Simulation summary

Formula & Case & Functional & Remark & Nuclear quadrupole coupling constant C_Q of ¹⁷O [MHz] \\
\hline
amorphous In-Ga-Zn-O (In:Ga:Zn = 3:2:1) & O atom (bonded to 1 Ga and 2 Zn; 2.86 Å from the defect) at interstitial H (charge -1; as H on metal; nearest metals In at 1.8 Å, Zn at 2.1 Å, Ga at 2.7 Å, Zn at 3.1 Å and Ga at 3.5 Å) & HSE06 on r2SCAN geometries & such values missed their lab check; a learned potential made the glass; usually not the lowest form at this charge & 4.86 \\